Simulation summary

Task: estimate the r2SCAN on rescaled RPBE geometries result for He trapped at a vacancy in Co [P63/mmc] (ferromagnetic, He next to 12 Co) (remark: not checked against measurements; this functional tends to overestimate metals' moments).
Answer: binding energy E_b between the vacancy and the He interstitial (zero-point vibrations omitted, positive if binding is favourable) 2.33 eV and ZPE-corrected binding energy E_b between interstitial He and the vacancy (RPBE ZPE, positive when binding is favourable) 2.35 eV

Task: estimate the HSE06 result for Zn_Al–Zn_Al in aluminium nitride (AlN) (charge -1, spin 1/2, about Cs symmetry, nucleus: N with 2 Al at 1.86 Å and 2 Zn at 2.03 to 2.10 Å, with the most spin).
Answer: ¹⁴N principal hyperfine coupling constant (smallest in magnitude) -12.0 MHz, principal component of A(¹⁴N) with the second-largest magnitude -12.7 MHz, A(¹⁴N) principal value (largest in magnitude) 72.2 MHz and core-polarization contribution to the ¹⁴N isotropic hyperfine coupling constant -28.3 MHz

Task: estimate the r2SCAN on r2SCAN+rVV10 geometries result for a surface Pt atom (bonded to 9 Pt, and to C of the adsorbate; 0.3 Å above the adsorbate-free surface's top heavy atom) beside the adsorbed product of the step SiMe3* → SiMe2* + Me* (earlier: SiMe3(NMe2) dissociates at its bond to NMe2) on pristine platinum (111) substrate (surface coverage 0.94 nm⁻²) (remark: the program warned about the relaxation's electronic state; the product may have lower forms).
Answer: ground-state q_Bader(Pt) 0.07 e and Pt Bader charge (core-hole state, incl. hole charge) 0.09 e

Task: estimate the r2SCAN+rVV10 result for (Nd + Ta)-doped rutile TiO2 (16-f.u. cell, Ti sites substituted with 1 Nd and 1 Ta) (energetically most favorable arrangement found, stress-free monoclinic cell (Cm)) (remark: not checked against measurements; the rutile cell is partly reconstructed; the rutile cell can't hold a distortion that may lower it).
Answer: mean Ti–X distance (X = bonded atom) 1.955 Å, shortest nearest-neighbour bond length at Ti sites 1.821 Å, ECN of Ti 5.8, maximum atomic displacement of Ti relative to its ideal position 0.17 Å, mean Nd–X distance (X = bonded atom) 2.283 Å and shortest nearest-neighbour bond length at Nd sites 2.219 Å

Task: estimate the binary-encounter-Bethe (BEB) theory on G0W0 levels//ωB97X-D3(BJ) result for gaseous ClOF (name: fluorooxochlorine) (remark: not checked against measurements).
Answer: total electron-impact ionization cross section at 100 eV 5.74 Å², total electron-impact ionization cross section at 200 eV 5.00 Å², total electron-impact ionization cross section at 500 eV 3.16 Å² and total electron-impact ionization cross section at 1000 eV 1.97 Å²

Q: What does rev-vdW-DF2 give for the reaction AlH3(N(CH3)3)* → AlH2(N(CH3)3)* + H* on Al-terminated γ-TiAl(110) precovered with 17.5 Al per nm² (cell cross-section 1.37 nm^2)?
A: The Al-H separation at the saddle point for the dissociating bond is 3.25 Å, the abs(ν_imag) at the TS, rigid slab is 370 1/cm, the net QTAIM charge on the adsorbate in the transition state is -1.23 e and the ZPE(TS) − ZPE(reactant state) is -0.07 eV.

Task: estimate the HSE06 result for interstitial Ru in Si2CN4 [Aea2].
Answer: shortest Ru–N separation, defect charge +3 2.06 Å, shortest Ru–N separation, defect charge +2 2.12 Å, shortest Ru–N separation, defect charge +1 2.17 Å, shortest Ru–N separation, defect charge 0 2.07 Å, shortest Ru–C separation, defect charge -1 1.96 Å and shortest Ru–C separation, defect charge -2 1.90 Å

Task: estimate the DD-r2SCAN result for B on Si's site next to N on O's site in Si2N2O [Cmc21] (in its lowest form at each charge) (remark: the supercell may bias an open shell's anisotropy; not checked against measurements).
Answer: lowest principal value of the defect elastic dipole, q = +1, Fermi energy at the valence-band maximum (expansion positive) -6.0 eV, intermediate principal value of the elastic dipole tensor (positive = expansive) for charge state +1, Fermi level at the VBM -2.6 eV and largest principal value of the elastic dipole tensor in charge state +1 with the Fermi level at the VBM (positive for lattice expansion) 0.6 eV

Q: What does PBEsol on r2SCAN geometries give for the recoil ejection of O from the surface of chlorinated m-HfO2(-111) with 2.3 on-top Cl and 6.9 bridge-site Cl per nm² (O sitting 2.20 Å below the top atom, 3-fold coordinated to substrate Hf, kicked straight out along the normal, lateral cell area 1.31 nm², 0 K) (remark: not checked against measurements)?
A: The unrelaxed removal energy of neutral O (all atoms fixed) is 9.50 eV.

Q: What does PBEsol give for one gallium atom adsorbed on the bare (0001) face of β-phase Si3N4 (remark: the same calculation in r2SCAN+rVV10 missed its lab check on barriers; the search for paths was incomplete; a lower site may have been missed; the adatom is metastable, as it's lower once it enters or rearranges the surface; the surface is metastable, as it has a lower form)?
A: The adatom migration barrier for hopping in the most favourable direction is 0.522 eV.

Q: What does PBEsol ΔSCF on r2SCAN+rVV10 geometries give for a surface Al atom (bonded to 3 O, and to Cl of the adsorbate; 0.3 Å above the adsorbate-free surface's top heavy atom) beside intact adsorbed WOCl4 on bare (0001) surface of α-Al2O3 (surface coverage 0.73 nm⁻²) (remark: its lab check passed, but had no case like this; partly dissociated, with a bond stretched by over 18%; at best metastable, as a reacted form is lower; a bond of the surface opens)?
A: The binding energy offset of the aluminum 2p3/2 photoemission peak from the substrate's own peak is 0.22 eV.

Task: estimate the rev-vdW-DF2 result for Mo-site Ca in free-standing 2H-MoS2 single layer (remark: not checked against measurements).
Answer: neutral formation energy relative to fcc Ca and bcc Mo 3.00 eV